Calculated properties

When a Ga atom (bonded to 4 O at 1.84 to 1.88 Å) in amorphous multicomponent oxide with In, Ga and Zn cations in a mole ratio of 1:4:1 (melt-quench model no. 8, without defects) is calculated with LAK on r2SCAN geometries (remark: such values missed their lab check; a learned potential made the glass), the C_Q(⁷¹Ga) is 19.5 MHz. When a Ga atom (bonded to 4 O at 1.80 to 1.90 Å) in gallium zinc oxide (amorphous, 5 Ga per 1 Zn) (melt-quench model no. 4, without defects) is calculated with LAK on r2SCAN geometries (remark: such values missed their lab check; a learned potential made the glass), the C_Q(⁷¹Ga) is -30.8 MHz. We ran r2SCAN on a Ga atom (neighbours O at 1.86, 1.96, 1.98 and 2.14 Å; H at 1.62 Å; nearest metal Ga at 3.07 Å; 1.62 Å from the defect) at interstitial H (charge -1; as H on metal; nearest metals Ga at 1.6 Å, Ga at 1.9 Å, Ga at 2.9 Å, Ga at 3.0 Å and Ga at 3.4 Å) in glassy Ga2O3 (remark: such values missed their lab check; a learned potential made the glass; usually not the lowest form at this charge; includes a lasting rearrangement of the glass) and found that its C_Q(⁷¹Ga) is -31.3 MHz and its electric field gradient asymmetry parameter is 0.79. We ran HSE06 on r2SCAN geometries on a Ga atom (bonded to 4 O; 2.54 Å from the defect) at interstitial H (charge -1; as a hydroxyl; nearest metals Ga at 2.5 Å, Ga at 2.7 Å, Ga at 3.1 Å, Ga at 3.3 Å and Ga at 3.3 Å) in amorphous Ga-Zn oxide (Ga:Zn = 2:1) (remark: such values missed their lab check; a learned potential made the glass; metals trap two of the electrons; includes a lasting rearrangement of the glass) and found that its C_Q(⁷¹Ga) is 31.0 MHz.